Simulation summary

Calculations on a (010)-oriented surface of monoclinic ClK2N2 (C2/m) (d_slab = 8.4 Å) with r2SCAN yield a surface energy of 0.3 J/m².

Calculations on the (010) surface of SmNbO4 (C2/c) (5.5 Å film) with r2SCAN yield a magnetic moment of 0.8 μB per atom.

With PBEsol, we obtain for the (100) surface of PdZn8 (I4/mmm) (8.1 Å film) a surface energy of 1.1 J/m².

Calculations on a gallium atom occupying a tin lattice site (GaSn) (next to 4 Ge) in monoclinic Ge2Si3Sn (Cm) (1 of 6 replaced) with HSE06 yield a calculated widest gap near the Fermi level of 0.235 eV and a calculated gap between filled and empty levels of 0.000 eV.